DFT results

Crystal; System; Method; Remark; Spring constant for stretching between palladium and the closest germanium atom [eV/Å²]; Pd–Ge stretching force constant for the 2nd nearest Ge atom [eV/Å²]; Pd–Ge stretching force constant for the 3rd nearest Ge atom [eV/Å²]; Bond-stretching force constant k between Pd and its 4th closest Ge atom [eV/Å²]
zinc-blende GeSi; substitutional Pd impurity at the Si site (PdSi), ordered model, charge q = 0; r2SCAN meta-GGA; "rough, as its electronic state depends on the k-points; rough, as an atom is too loosely held to be harmonic"; 7.7; 7.0; 6.5; 5.8